First-principles data

The gallium recoil atom in Ga1 Sb1 (F4̄3m) (primary knock-on atom with 4 bonds to Sb, initial velocity along [0.34 0.92 -1], 49° from head-on with a bonded neighbor, aimed 1.1 Å wide of the Ga atom 4.2 Å ahead, 144-atom system at 0 K) was studied in r2SCAN molecular dynamics (remark: not checked against measurements), where its threshold displacement energy (for any lasting damage) equals 6.61 eV and its threshold displacement energy (for a Frenkel pair, not necessarily of the struck atom) equals 6.61 eV.
The molybdenum recoil atom in Mo1 S2 (2H, struck atom bonded to 6 S, 150-atom supercell, T = 0 K, r2SCAN+rVV10 lattice, kick direction near 3° off [101̄0], 65° from pointing at a bonded neighbour, straight-line path 1.4 Å from the Mo atom 2.8 Å in front) was studied in r2SCAN molecular dynamics (remark: not checked against measurements), where its threshold displacement energy (for any lasting damage) equals 49.1 eV and its threshold displacement energy (for a Frenkel pair, not necessarily of the struck atom) equals 49.1 eV.
Within r2SCAN molecular dynamics, the gallium recoil atom in Ga1 N1 (P6₃mc) (wurtzite, coordinated by 4 N, 192-atom supercell at 0 K, recoil direction about 3° from [0001̄] and 69° from the direction to a bonded neighbor, impact parameter 0.2 Å with the N atom 3.2 Å ahead) (remark: not checked against measurements) is found to have a threshold displacement energy (for any lasting damage) of 49.1 eV.
The oxygen recoil atom in N2 O1 Si2 (sinoite structure with c < b < a, coordination 2 Si, 200-atom supercell at 0 K, recoil ≈3° away from [001], 79° from the nearest bond vector, path missing the O atom 4.8 Å ahead by 0.2 Å) was studied in r2SCAN molecular dynamics (remark: this method missed its lab check in oxides; may be off, as a trajectory didn't conserve energy well), where its threshold displacement energy (for any lasting damage) equals 16.4 eV and its threshold displacement energy (for a Frenkel pair, not necessarily of the struck atom) equals 16.4 eV.